Simulation summary

| Formula | System | Theory | Remark | Result |
|---|---|---|---|---|
| a-SiO2 with an OH site density of 4.1 sites/nm² | bis(ethylcyclopentadienyl)ruthenium adsorbed on a full inhibitor layer of (tert-butyl)(dimethylamino)dimethylsilane (bound by SiMe2(tBu)(NMe2) + H* → SiC6H15* + C2H7N; 2.1 per nm²), supercell area 1.45 nm², p_gas = 10 Pa | transition-state theory on HSE06-D3(BJ)//r²SCAN+rVV10 | not checked against measurements; one patch of a glass that a learned potential made; the slab has a lower form; with estimated vibrations | log10 of the equilibrium fractional coverage by the intact molecule, ignoring reactions (250 °C) -6.6 |
| clean TiN(100) | reaction [C8H18O3P]* + Ru(tmm)(CO)3 → [C8H18O3P]Ru(tmm)(CO)2* + CO (Ru(tmm)(CO)3 = tricarbonyl(trimethylenemethane)ruthenium) at a full inhibitor layer of octylphosphonic acid (bound by OctPO3H2 → PC8H18O3* + ½ H2; 5.0 per nm²), less one molecule per cell,, slab cell with a surface area of 1.78 nm² | optB88-vdW//r²SCAN+rVV10 | not checked against measurements; from a constrained structure, not a true saddle | transition-state energy (relative to the separated reactants) 3.27 eV |
| clean Cu(100) surface | reaction Hf(NMe2)4 → C8H23HfN4* + H* (by C-H scission; Hf(NMe2)4 = tetrakis(dimethylamido)hafnium) at a full inhibitor layer of butanethiol (bound by BuSH → C4H9S* + ½ H2; 5.9 per nm²), less one molecule per cell,, slab cell with a surface area of 1.01 nm² | optB88-vdW//r²SCAN+rVV10 | not checked against measurements; a product has no bond to the surface, and might desorb; the reference layer relaxed to a lower form | reaction energy (from the separated reactants to the adsorbed products) 0.49 eV |
| clean Ir(111) surface | reaction Hf(NMe2)4 → C8H23HfN4* + H* (by C-H scission; Hf(NMe2)4 = tetrakis(dimethylamido)hafnium) at a full inhibitor layer of (dimethylamino)trimethylsilane (bound by SiMe3(NMe2) → SiC5H14N* + ½ H2; 1.9 per nm²), supercell area 1.59 nm², p_gas = 10 Pa | transition-state theory on optB88-vdW//r²SCAN+rVV10 | not checked against measurements; with estimated vibrations | Arrhenius activation energy of the reaction from the adsorbed state (250 °C) 1.19 eV; log10 of the rate constant of the reaction from the adsorbed state in s⁻¹ (250 °C) -3.7; log10 of the reverse rate constant in s⁻¹ (250 °C) 9.0; log10 of the reaction probability per collision (250 °C) -14.1 |
| a-HfO2 with an OH site density of 6.7 sites/nm² | reaction O-H* + HfCl4 → O-HfCl3* + HCl at a full inhibitor layer of pinacolborane (bound by HBpin + H* → BC6H12O2* + H2; 3.3 per nm²), slab cell with a surface area of 1.19 nm² | optB88-vdW//r²SCAN+rVV10 | not checked against measurements; from a constrained structure, not a true saddle; one patch of a glass that a learned potential made; the true top may be higher | transition-state energy (relative to the separated reactants) 1.51 eV; activation barrier (from the adsorbed state) 2.10 eV; shift of the transition-state energy by the inhibitor (inhibited less uninhibited surface, each at its best site) 3.00 eV |
| clean W(110) surface | reaction [C4H7O]* + Mo(cht)(CO)3 → [C4H7O]Mo(cht)(CO)2* + CO (Mo(cht)(CO)3 = tricarbonyl(cycloheptatriene)molybdenum) at a full inhibitor layer of butanal (bound by butanal → C4H7O* + ½ H2; 4.0 per nm²), less one molecule per cell,, slab cell with a surface area of 1.48 nm² | r²SCAN+rVV10 | not checked against measurements; a spectator ligand has slipped on or left its metal; an unconfirmed saddle | transition-state energy (relative to the separated reactants) -1.08 eV; activation barrier (from the adsorbed state) 2.12 eV |
| amorphous MoO3 with 4.1 OH per nm² (a model of molybdenum's native oxide), carrying the product of Ru(dmbd)(CO)3 → Ru(dmbd)(CO)2* + CO | reaction Ru(dmbd)(CO)2* + H2 → RuH(dmbd)(CO)2* + H* (with that H on an atom that held the fragment), 1.46 nm² cell, gas at 10 Pa | transition-state theory on r²SCAN+rVV10 | not checked against measurements; from a constrained structure, not a true saddle; its electronic state is in doubt; one patch of a glass that a learned potential made; the precursor's own reaction is doubtful; the reference surface relaxed to a lower form; with estimated vibrations | log10 of the reverse rate constant in s⁻¹ (250 °C) 0.7 |
| clean Ru(0001) surface | reaction HfCp2Me2 → C12H15Hf* + H* (by C-H scission; HfCp2Me2 = bis(cyclopentadienyl)dimethylhafnium) at a full inhibitor layer of aniline (bound by aniline → C6H6N* + ½ H2; 1.9 per nm²), less one molecule per cell,, slab cell with a surface area of 1.57 nm² | rev-vdW-DF2//r²SCAN+rVV10 | not checked against measurements | transition-state energy (relative to the separated reactants) -0.69 eV; activation barrier (from the adsorbed state) 0.63 eV; shift of the transition-state energy by the inhibitor (inhibited less uninhibited surface, each at its best site) 0.34 eV; reaction energy (from the separated reactants to the adsorbed products) -1.66 eV |
| amorphous WO3 with 4.1 OH per nm² (a model of tungsten's native oxide), carrying the product of O-H* + Ru(C6H6)(chd) → O-Ru(C6H6)(chd·H)* | H2 adsorbed, slab cell with a surface area of 1.46 nm² | transition-state theory on HSE06-D3(BJ)//r²SCAN+rVV10 | not checked against measurements; one patch of a glass that a learned potential made | Arrhenius activation energy of molecular desorption (250 °C) 0.02 eV; log10 of the rate constant of molecular desorption in s⁻¹ (150 °C) 11.9; log10 of the rate constant of molecular desorption in s⁻¹ (250 °C) 12.0; log10 of the rate constant of molecular desorption in s⁻¹ (350 °C) 12.0; log10 of the rate constant of molecular desorption in s⁻¹ (450 °C) 12.0 |
| wurtzite CoO(0001) with 5.7 bridging OH per nm² (a model of cobalt's native oxide) | reaction O-H* + Mo(NtBu)2(NMe2)2 → O-Mo(NtBu)2(NMe2)* + HNMe2 (Mo(NtBu)2(NMe2)2 = bis(tert-butylimido)bis(dimethylamido)molybdenum), 1.40 nm² cell | r²SCAN+rVV10 | - | length of the new Mo-O bond in the product 1.84 Å |
| hydroxylated monoclinic ZrO2(-111), with 4.5 bridging OH per nm², carrying the product of Ru(chd)(CO)3 → Ru(chd)(CO)2* + CO | reaction Ru(chd)(CO)2* + H2 → Ru(chd)(CO)2(H2) (which leaves the surface), supercell area 1.33 nm², p_gas = 10 Pa | transition-state theory on HSE06-D3(BJ)//r²SCAN+rVV10 | not checked against measurements | log10 of the net rate per site in s⁻¹, ignoring competing reactions (150 °C) -4.6; log10 of the net rate per site in s⁻¹, ignoring competing reactions (250 °C) -2.9; log10 of the net rate per site in s⁻¹, ignoring competing reactions (350 °C) -1.7; log10 of the net rate per site in s⁻¹, ignoring competing reactions (450 °C) -0.9 |
| O-Ru(cymene)(chd·H)*-decorated amorphous TiO2 (4.1 OH per nm²), made by O-H* + Ru(cymene)(chd) → O-Ru(cymene)(chd·H)* | H2 adsorbed, slab cell with a surface area of 1.46 nm² | r²SCAN+rVV10 | one patch of a glass that a learned potential made | change in the cell's dipole moment on adsorption (positive if its positive end points outward) 0.00 e Å; zero-point correction to the adsorption energy 0.06 eV; harmonic entropy of adsorption (250 °C, 1 bar) -77 J/(mol K) |
| bare Mo(110) | full inhibitor layer of 1-hexene (bound by BuCHCH2 → BuCHCH2*), 1.54 nm² cell, 3.3 molecules per nm² | rev-vdW-DF2//r²SCAN+rVV10 | r2SCAN+rVV10 missed its lab check on layers' densities and losses; another form of the layer is likelier | mean reaction energy per molecule -1.90 eV |
| 4H-SiC(0001) slab with every top-layer silicon atom terminated by one hydrogen atom | tricarbonyl(trimethylenemethane)ruthenium adsorbed, slab cell with a surface area of 0.98 nm² | transition-state theory on optB88-vdW//r²SCAN+rVV10 | not checked against measurements; on the hexagonally stacked one of this polytype's two terraces | log10 of the rate constant of molecular desorption in s⁻¹ (150 °C) 12.6 |
| Ge(100)-(2×1) with H-Ge-Ge-H surface dimers (one H per dimer atom) | reaction MoO2Cl2 → MoO2Cl2* (in which the surface's Ge-Ge bond parts), slab cell with a surface area of 1.28 nm² | optB88-vdW//r²SCAN+rVV10 | not checked against measurements | reaction energy (from the separated reactants to the adsorbed products, with the surface annealed) -0.56 eV |
| amorphous Si3N4 with 4.3 F and 4.3 NH per nm² | reaction N-H* + RuCp2 → N-Ru(C5H5)* + CpH (RuCp2 = bis(cyclopentadienyl)ruthenium), 1.16 nm² cell | ωB97M-V//r²SCAN+rVV10 | not checked against measurements; its edge-sharing tetrahedra may be unusually reactive; one patch of a glass that a learned potential made; the slab has a lower form | reaction energy (from the separated reactants to the adsorbed products) 0.92 eV; reaction energy (from the separated reactants to the separated products) 2.63 eV; desorption energy of the gaseous product 1.71 eV |
| hydroxyl-covered wurtzite ZnO(0001) (bridging OH coverage 5.6 nm⁻²) | reaction O-[C3H9Si]* + MoO2Cl2 → O-MoOCl2(O[C3H9Si])* at a full inhibitor layer of (dimethylamino)trimethylsilane (bound by SiMe3(NMe2) + H* → SiC3H9* + C2H7N; 2.8 per nm²), less one molecule per cell,, supercell area 1.44 nm², p_gas = 10 Pa | transition-state theory on HSE06-D3(BJ)//r²SCAN+rVV10 | not checked against measurements; an unconfirmed saddle; other bonds change too; the polar slab has an unscreened field; the product can fall back, so it assumes a further step that takes 1 s; with estimated vibrations | log10 of the net rate per site in s⁻¹, ignoring competing reactions (250 °C) -10.6; log10 of the net rate per site in s⁻¹, ignoring competing reactions (400 °C) -5.3; log10 of the net rate per site in s⁻¹, ignoring competing reactions (550 °C) -3.5 |
| wurtzite CoO(0001) with 5.7 bridging OH per nm² (a model of cobalt's native oxide) versus amorphous SiO2 with 4.1 OH per nm² | initial uptake of (1-ethyl-1,4-cyclohexadiene)(ethylbenzene)ruthenium with no inhibitor, precursor at 10 Pa | transition-state theory on optB88-vdW//r²SCAN+rVV10 (no better than guessing on published processes) | r2SCAN+rVV10 missed its lab check on sticking probabilities; first steps on ideal surfaces, not a film's selectivity; one patch of a glass that a learned potential made; the reference surface relaxed to a lower form; the slab has a lower form; this approach missed its lab check on selectivity; this method nearly closes the oxide's gap; uptake on SiO2 is rough; uptake on oxidised Co may be too low | log10 of the uptake rate on oxidised Co over that on SiO2 (150 °C) -3.9 |